DFT results

compound	symmetry	case	method	result
monoclinic Ni₄PdCoFe₂	C2/m	+0.75% [010] uniaxial strain	GGA-PBE	a 7.117 Å; cell length b 7.247 Å; length of lattice vector c 5.096 Å; crystal density 9.020 g/cm³; average nearest-neighbor distance 2.539 Å; shortest bond length from Pd to its first coordination sphere 2.539 Å
cubic perovskite VCaO₃	-	-	revPBE	density of states within about 0.2 eV of the Fermi energy 0.324 states/eV per atom; degree of spin polarisation around EF 13.29 %
CuO	-	two-dimensional structure, using the SnO cell parameters	PBE+SOC	density of states within about 0.4 eV of the Fermi energy 0.439 states/eV per atom
orthorhombic NiPdPtFe	Pmmm	ε_biax = +3% in the (001) plane	GGA-PBE	mean atomic volume 14 Å³ per atom